Computed values

Crystal	Symmetry	Case	Functional	Remark	Excess energy per unit surface area vs. the bulk and free H₂ molecules [J m⁻²]
open-framework Si (Si24)	Cmcm, No. 63	(001) face, hydrogen-terminated film, 19.0 Å thick	r2SCAN	-	0.086
SiGe	Amm2, No. 38	(010) face, hydrogen-terminated film, 9.9 Å thick	r2SCAN	doubtful: it includes the strain energy of another functional's geometry	0.222
2H-SiC	-	(101̄0) face, hydrogen-terminated film, 8.0 Å thick	r2SCAN+rVV10	doubtful: it includes the strain energy of another functional's geometry	0.168
diamond-cubic Ge	-	(110) face, hydrogen-terminated film, 10.1 Å thick	MACE-MPA-0 (machine-learned potential)	-	0.346
SnGeSi₄	P3m1, No. 156	(112̄0) face, hydrogen-terminated film, 8.1 Å thick	SCAN	doubtful: it includes the strain energy of another functional's geometry	0.112
GeSi₇	Cmm2, No. 35	(010) face, hydrogen-terminated film, 19.0 Å thick	LDA	doubtful: it includes the strain energy of another functional's geometry	0.259
SnGe₃	R3m, No. 160	(112̄0) face, hydrogen-terminated film, 8.3 Å thick	PBEsol	-	0.356
SnSi₂Ge₃	P3m1, No. 156	(112̄0) face, hydrogen-terminated film, 4.1 Å thick	MACE-MPA-0 (machine-learned potential)	-	0.158
SnGe	R3̄m, No. 166	(0001) face, hydrogen-terminated film, 21.2 Å thick	PBE+D3	doubtful: it includes the strain energy of another functional's geometry	0.536
α-Sn	-	(111) face, hydrogen-terminated film, 15.1 Å thick	PBEsol	-	0.397
SnSi₃	P3m1, No. 156	(112̄0) face, hydrogen-terminated film, 6.0 Å thick	PBEsol	-	0.151
Sn₂SiGe₃	Cm, No. 8	(010) face, hydrogen-terminated film, 8.5 Å thick	PET-OMat-S (machine-learned potential)	-	0.262
Si2GeSn	P3m1	(11-20) surface, 6.1 Å film, hydrogen-capped	r2SCAN	-	0.199
Ge₅Si	I4̄m2, No. 119	(100) face, hydrogen-terminated film, 6.1 Å thick	LDA	doubtful: it includes the strain energy of another functional's geometry	0.157
Si3GeSn2	Imm2	(100) surface, 8.3 Å film, hydrogen-capped	PBE	-	0.220
SnSi₅	Imm2, No. 44	(010) face, hydrogen-terminated film, 17.8 Å thick	PBEsol	-	0.187
SnGe₄Si	P3m1, No. 156	(112̄0) face, hydrogen-terminated film, 4.1 Å thick	PBE	-	0.248
Ge₃Si	P3m1, No. 156	(112̄0) face, hydrogen-terminated film, 9.9 Å thick	PBEsol	-	0.318
GeSi3	Pmn21	(010) surface, 7.8 Å film, hydrogen-capped	PBE	doubtful: it includes the strain energy of another functional's geometry	0.216
zinc-blende SnC	F4̄3m, No. 216	(110) face, hydrogen-terminated film, 5.3 Å thick	PBE+D3	doubtful: it includes the strain energy of another functional's geometry	-0.118
C	Fd-3m	(111) surface, 16.5 Å film, hydrogen-capped	PBE+D3(BJ)	doubtful: it includes the strain energy of another functional's geometry	-0.731